Calculated properties

rev-vdW-DF2 predicts that Ru(tmm)(CO) adsorbed on Ru/Si-terminated CsCl-type RuSi(110) (tmm: trimethylenemethane) has a shortest adsorbate-to-substrate Ru–Si bond distance of 2.25 angstrom, a shortest bond from adsorbate Ru to surface Ru of 2.73 angstrom, a shortest adsorbate-to-substrate C–Ru bond distance of 2.17 angstrom, a d_max(Ru-C) within the adsorbate of 2.21 angstrom, a longest C–C bond in the adsorbed species of 1.50 angstrom and a C–O bond length in the adsorbate of 1.18 angstrom. ωB97X-D3(BJ) predicts that gaseous BiS⁺ (singlet, cation of: bismuth monosulfide) has a ZPE of 0.035 eV and a harmonic vibrational frequency of 562 cm^-1. RPBE//PBE0-D3(BJ) gives the gas-phase reaction cyclo[CH(SiH3)CHCHCHCH] → cyclo[C(SiH2)CHCHCHCH] + H2 (remark: not checked against measurements) a molar reaction enthalpy at 298 K of 150.5 kJ mol⁻¹. RPBE//rev-vdW-DF2 gives Al(CH3CH(CH2)CH3)(Cp)* decomposition to Al(Cp)* and CH3CH(CH2)CH3* on CoAl(110) (Al/Co-terminated) (remark: this method puts whole depositions too far uphill; the program warned about an electronic state) a ΔE_r (each adsorbed species calculated separately) of -0.07 eV. B2GP-PLYP-D3(BJ)//ωB97X-D3(BJ) predicts that gaseous NbOF⁻ (quartet, anion of: fluorooxoniobium) (remark: the doublet is spin-contaminated, so the true gap may differ much; a ground state's spin is unsure) has a ΔE_elec (doublet − quartet) of 0.15 eV. HSE06 on r2SCAN geometries gives interstitial Ni at the threading mixed (a+c) dislocation in GaN in P63mc (1/3⟨11-23⟩ dislocation on (1-100), line parallel to [0001], energetically preferred core among those found, defect–defect distance along the line 10.4 Å) (remark: not checked against measurements) a charge transition level ε(+1/0) in the bulk, relative to the VBM of 2.35 eV. a collision-limit estimate on ωB97M-V//PBE0-D3(BJ) predicts that the gas-phase reaction Ti(OMe)3(OtBu) → Ti(OMe)3 + OtBu (remark: not checked against measurements; unsure, as CCSD(T) disagrees) has a log10 k_∞ (s⁻¹), upper bound, 200 °C of -21.4, a log10 k_∞ (s⁻¹), upper bound, 300 °C of -13.9 and a log10 k_∞ (s⁻¹), upper bound, 400 °C of -8.6. B2GP-PLYP-D3(BJ)//ωB97X-D3(BJ) predicts that dissociative ionization of gaseous HfHF2 into HfHF + F⁺ + 2 e⁻ by electron impact (remark: not checked against measurements) has a 0 K thermochemical threshold energy of 24.47 eV. PBE0-D3(BJ) on r2SCAN+rVV10 geometries predicts that one H2O molecule in phosphosilicate glass with one P to eight Si (modelled as Si32P4O74) (at one cell's lowest site, centred 1.96 Å from the nearest atom of the undisturbed glass, closest contact H to O 1.63 Å) (remark: not checked against measurements; the glass is a bond-switching model) has a ΔE_sol (free gas → dissolved state, negative if exothermic) of -0.56 eV. r2SCAN+rVV10 predicts that the reaction AsH2* + H* → AsH* + H2(g) (elimination from an adsorbed fragment; the group's H leaves with the other site's H) at a threefold atom at the trench's edge and the dimer atom that it bears (Ga-AsH2 and As-H) on β2(2×4) reconstruction of otherwise bare GaAs(001) (surface supercell of 2.55 nm²) has a TS distance between the two H atoms that become bonded of 0.79 angstrom, a TS bond length of the shorter of the two As–H bonds that are cleaved of 2.20 angstrom, a TS bond length of the longer of the two As–H bonds that are cleaved of 2.36 angstrom and a lower limit of the transition-state imaginary frequency of 344 cm^-1. r²SCAN predicts that Si replacing W at the (114)[1-10] STGB in C11b WSi2 (1 antisite/0.82 nm²) (remark: not checked against measurements; the antisite atom relaxes over 1 Å off that site) has a ΔE_seg for the lowest-energy segregation site, bulk WSi2 substitutional reference (negative = attractive) of -3.03 eV. HSE06 (relaxed in HSE06) predicts that substitutional F at the O site in a-InGaZnO with In:Ga:Zn = 1:1:2 (O site originally coordinated by Ga (1.83 Å) and three Zn (1.95, 1.97 and 2.05 Å)) (remark: a learned potential made the glass; not checked against measurements; one site in one model) has an energy of the oxygen vacancy filling reaction with half a molecule of F2 (defect charge 0 unfilled and +1 filled, Fermi level at the conduction band minimum, negative if favoured) of -4.04 eV and an energy of the oxygen vacancy filling reaction with half a molecule of F2 (defect charge +2 unfilled and +1 filled, Fermi level at the conduction band minimum, negative if favoured) of -4.90 eV.